## MgZrNi2 [Fm-3m], +1.5% shear strain between [001] and [110]
EAM (force field) results
remark: without LO-TO splitting
highest-frequency Γ mode without LO–TO splitting: 359 cm-1